First-principles data

Mo2Co3Pt2Ni in I-4m2
functional: PET-OMat-S (machine-learned potential)
softest optical mode frequency at q = 0 (negative if unstable): 93.35 cm⁻¹